DFT results

Crystal; Theory; Minimum adsorbate–surface C–Ir distance [Å]; Minimum adsorbate–surface N–Ir distance [Å]; C-H bond length of the adsorbed species [Å]; C-N bond length of the adsorbed species [Å]
HCN adsorbed on Ir(100); rev-vdW-DF2; 2.10; 1.98; 1.10; 1.39